## tantalum boride Ta3B4 (space group Immm)
PBEsol + Boltzmann transport results
remark: the same calculation in r2SCAN missed its lab check
phonon-limited resistivity at 373 K (along a): 9.92 μΩ cm
phonon-limited resistivity at 373 K (along b): 12.9 μΩ cm
phonon-limited resistivity at 373 K (along c): 14.3 μΩ cm
phonon-limited resistivity at 373 K (averaged over directions): 12.1 μΩ cm